Calculated properties

Task: estimate the r2SCAN+rVV10 result for a top Si atom (originally bonded to 4 O) carrying 4 tfac (the surface has 4 H on its O atoms; tfac = trifluoroacetylacetonate) on a-SiO<sub>2</sub> with free OH at 1.4 per nm² (1.45 nm² surface cell) (remark: a state may be metastable; another bridge of the slab opens too; crowded by its periodic images; one patch of a glass that a learned potential made; the site is in a strained three-membered ring; the surface is metastable, as it has a lower form).
Answer: Bader charge of the Si atom 3.37 e, total Bader charge of the ligands -3.31 e, outward displacement of the Si atom 3.85 Å and number of the Si atom's remaining bonds to the surface 0.0

Task: estimate the r2SCAN+rVV10 result for an inhibitor layer of isopropanol (bound by iPrOH → C3H7O* + ½ H2) on clean W(110) surface (1.48 nm² supercell) (remark: this method missed its lab check on layers' densities and losses).
Answer: reaction energy per added molecule (from 0 to 0.7 per nm²) -1.94 eV, reaction energy per added molecule (from 0.7 to 1.3 per nm²) -1.96 eV, reaction energy per added molecule (from 1.3 to 2 per nm²) -1.94 eV, reaction energy per added molecule (from 2 to 2.7 per nm²) -1.83 eV, reaction energy per added molecule (from 2.7 to 3.4 per nm²) -1.50 eV and reaction energy per added molecule (from 3.4 to 4 per nm²) -1.09 eV

Task: estimate the ωB97M-V//ωB97X-D3(BJ) result for the gas-phase dissociation Hf(CH2Ph)Cl3 → Hf(CH2Ph)Cl2 + Cl (remark: not checked against measurements).
Answer: bond dissociation energy at 0 K 5.13 eV

Q: What does rev-vdW-DF2 give for the band of the scissor of SiH2 bonded to two Si (one mode per cell) at the reacting site after the step Si2H6(g) → Si2H5* + H* (at an adatom and the nearest rest atom (bare Si and bare Si)) on clean Si(111)-2×2 with adatoms (1.5 nm² cell) (remark: not checked against measurements; the product may have lower forms)?
A: The infrared intensity (per cell, field normal to the surface) is 3.4 km/mol.

Task: estimate the r2SCAN+rVV10 result for Zn-Hf codoped zincblende GaN with 8.33% and 8.33% of the cations replaced, respectively (fully relaxed Ga<sub>40</sub>Zn<sub>4</sub>Hf<sub>4</sub>N<sub>48</sub> supercell, one special quasi-random structure) (remark: not checked against measurements).
Answer: lattice constant a 4.534 Å

Task: estimate the r2SCAN + dilute-defect thermodynamics with r2SCAN vibrations result for the silicon self-interstitial in pentamolybdenum trisilicide (space group I4/mcm, tetragonal) (near-⟨001⟩ Si-Si split interstitial on the Si site) (remark: not checked against measurements).
Answer: log10 of the equilibrium concentration per lattice site at 400 °C (stoichiometric crystal) -33.0, log10 of the equilibrium concentration per lattice site at 400 °C (0.2 at.% excess Mo) -37.0 and log10 of the equilibrium concentration per lattice site at 400 °C (0.2 at.% excess Si) -28.5

Task: estimate the r2SCAN on HSE06 geometries result for a carbon interstitial in zinc-blende SiGe (an ordered alloy, charge -1, spin 1/2, about Cs symmetry, nucleus: C with 2 Si at 1.78 Å and 1 Ge at 1.88 Å, part of the defect, 1.88 Å from the atom with the most spin).
Answer: net spin on the atom (in its Voronoi cell) 0.020 electrons

Q: What does PBEsol on r2SCAN geometries give for titanium diffusion by exchange with a vacancy in niobium (space group Im-3m, cubic) (substituting for Nb, as a complex with a vacant Nb site) (remark: not checked against measurements)?
A: The migration barrier (in all three dimensions) is 0.59 eV, the top of the highest hop in which the guest moves (above the lowest guest-vacancy pair) is 0.49 eV and the solute-vacancy binding energy (positive if they attract) is 0.13 eV.

Q: What does optB86b-vdW on r2SCAN geometries give for tantalum on the zirconium site in zirconium nitride (space group Fm-3m, cubic) (remark: not checked against measurements)?
A: The solution energy (against bulk Ta and bulk Zr) is 1.76 eV.

Q: What does BEEF-vdW on rescaled rev-vdW-DF2 geometries give for Cl in place of one Al atom 2.1 Å below the Al/Ru-terminated RuAl(110) surface (remark: the same calculation in rev-vdW-DF2 missed its lab check on pure metals)?
A: The substitution energy (Cl taken from gaseous HCl minus ½ H2, Al returned to solid Al) is 5.02 eV and the segregation energy (from the like site 4.2 Å deep, negative if this site is favored) is -0.13 eV.

Q: What does HSE06 on r2SCAN geometries give for an O atom (bonded to 2 Ga and 1 Zn; 2.58 Å from the defect) at an O vacancy holding one H (charge -1; as H on metal; the missing O was bonded to 3 Ga; nearest metals Ga at 1.4 Å, Ga at 1.6 Å, Ga at 2.2 Å, Ga at 3.4 Å and Zn at 3.4 Å) in a-GaZnO (Ga:Zn = 2:1) (remark: such values missed their lab check; a learned potential made the glass; metals trap two of the electrons, and in HSE06 such forms are almost never as stable as charge +1)?
A: The quadrupole coupling C_Q of ¹⁷O is 6.03 MHz.

Q: What does DD-PBE0 on HSE06 geometries give for oxygen on the arsenic site in zinc-blende gallium arsenide (space group F-43m, cubic) (charge 0, spin 1/2, about C3v symmetry, nucleus: As with 4 Ga at 2.45 to 2.46 Å, 6.21 Å from the atom with the most spin, mean of 3 alike) (remark: this charge is never the stable one)?
A: The quadrupole coupling eQVzz/h of ⁷⁵As is -2.34 MHz and the net spin on the atom (in its Voronoi cell) is 0.017 electrons.

Task: estimate the rev-vdW-DF2 result for SiH3Cl adsorbed on Si-terminated NiSi2(111) precovered with 3.3 (EtCp) per nm² (surface cell area 1.54 nm²) (remark: this method missed its lab check on clean surfaces; the layer has a lower arrangement that the search missed; the search may have missed a lower arrangement of the layer; the clean surface's cell may differ in width).
Answer: change in adsorption energy from the clean surface (positive if weaker) -0.04 eV

Q: What does B3LYP-D4/C-PCM give for the first transition state in the aqueous cleavage of the Si-N bond of Si(NH2)2F-NHSiH3 (a cluster model of silicon nitride) by H2F3⁻ (3 further explicit waters, etchant at 1 mol/L, associative path; at this point: Si-F forms)?
A: The Si-N distance (bond to the leaving group) is 1.689 Å, the magnitude of the imaginary frequency is 78 cm-1, the Si-F distance (forming bond) is 2.859 Å and the angle between the forming bond and the bond to the leaving group is 77 degrees.

Q: What does DD-RSH-CAM give for C on Te's site in alpha-GeTe (space group R3m)?
A: The distance from the C atom to its nearest neighbour, Ge (charge -2) is 2.06 Å and the displacement of the C atom from the lattice site (charge -2) is 0.59 Å.

Task: estimate the r2SCAN+rVV10 result for the ligand transfer F* + AlCl(CH3)2 → CH3* + AlFCl(CH3), which hands CH3 to a top Al atom (originally bonded to 4 F and 2 O) on AlOF in the amorphous phase (1.39 nm² surface cell) (remark: not checked against measurements; one site of one small amorphous model; other bonds change too; the starting site has a lower form).
Answer: adsorption energy before reaction (negative if bound) -1.75 eV

Q: What does r2SCAN+rVV10 + SOC give for a freestanding InSe monolayer with one Se atom replaced by SH (remark: depends on the cell's size; one charge is never the lowest in HSE06 (negative U); such values missed their lab check)?
A: The transition level above valence band (0/-1) is 1.15 eV, the transition level below conduction band (0/-1) is 0.90 eV and the transition level relative to the vacuum level (0/-1) is -5.09 eV.

Task: estimate the r2SCAN + Landauer transport result for the Σ5 (001) twist grain boundary in fcc Ir (remark: this method missed its lab check).
Answer: specific resistance 0.603 fΩ m², mean electron reflection probability 55.0 % and Landauer conductance per area 0.9116 ×10¹⁵ S/m²

Task: estimate the scalar-relativistic r2SCAN result for a neutral Tc atom interacting with a neutral Pb atom in vacuum (spin-polarized (unrestricted), lowest state found).
Answer: net number of unpaired spins (0.9 Å apart) 1, net number of unpaired spins (1 Å apart) 1, net number of unpaired spins (1.1 Å apart) 1, net number of unpaired spins (1.2 Å apart) 1, net number of unpaired spins (1.3 Å apart) 1 and net number of unpaired spins (1.4 Å apart) 1

Task: estimate the PBEsol on HSE06 geometries result for nitrogen on the oxygen site in baddeleyite (zirconia) (charge +2, spin 1/2, on the O site with 3 Zr at a mean 2.09 Å, about C1 symmetry, nucleus: O with 4 Zr at 2.14 to 2.29 Å, 2.62 Å from the atom with the most spin).
Answer: isotropic ¹⁷O hyperfine coupling a -2.29 MHz, axial ¹⁷O hyperfine coupling b (A∥ = a + 2b) -2.28 MHz, quadrupole coupling eQVzz/h of ¹⁷O -0.80 MHz and net spin on the atom (in its Voronoi cell) 0.013 electrons

Q: What does PBEsol give for interstitial B at the coincidence interface of Si-terminated CoSi2(111) with β-Si3N4(0001) (1 solute per 0.49 nm², 4:1 surface unit cell match, twist angle 0°, Si<sub>3</sub>N<sub>4</sub> strain -1.2% and -1.2%) (remark: the same calculation in r2SCAN missed its lab check; an idealized interface, with no sites tried inside the Si3N4; the fracture surfaces are metastable)?
A: The Rice-Wang change in the work of separation per solute atom (negative if embrittling) (solute on the CoSi2 fracture surface) is -0.47 eV.

Task: estimate the rev-vdW-DF2//r2SCAN+rVV10 result for the reaction 1/2 Br2(g) → Br(surface) on Br/Pt(111) with 5.0 Br atoms nm⁻² adsorbed on the originally clean surface (0.80 nm² surface cell) (remark: r2SCAN+rVV10 missed its lab check; r2SCAN+rVV10's magnetism here may be an artefact).
Answer: mean reaction energy (from zero up to this coverage) -1.41 eV and mean reaction energy (from 3.7 per nm² up to this coverage) -1.28 eV

Task: estimate the r2SCAN molecular dynamics result for the recoil ejection of Cl from the surface of Cl-terminated Ge(111) (one Cl per surface Ge atom) (one trajectory with 3.943 eV imparted along the outward normal to the topmost atom, Cl, held to the surface by 1 Cl-Ge bond, 1.25 nm² surface cell at 0 K).
Answer: greatest force pulling the Cl back 2.52 eV/Å, rise of the Cl at the greatest force 0.49 Å, angle of its flight from the normal (as the Cl comes clear) 1 degrees, kinetic energy of its lateral motion (as the Cl comes clear) 0.00 eV, kinetic energy of the slab (as the Cl comes clear) 0.37 eV and largest displacement in the slab (as the Cl comes clear) 0.66 Å

Q: What does r2SCAN+rVV10 give for the reaction CH3* + H* → CH4(g) (recombinative desorption) at two neighbouring top atoms (Ga-CH3 and Ga-H) on otherwise H-covered GaN(0001), strained by +3.0% in its plane (H on three top atoms in four, 1.11 nm² cell) (remark: this method missed its lab check on barriers)?
A: The activation barrier is 2.53 eV and the reverse barrier (from the adsorbed products) is 0.69 eV.